Simulation summary

KNa3Ag8S6 [Cm] | DFT (r2SCAN) | average distance between K and its 13 nearest neighbours 3.408 Å | average distance between Na and its 13 nearest neighbours 3.318 Å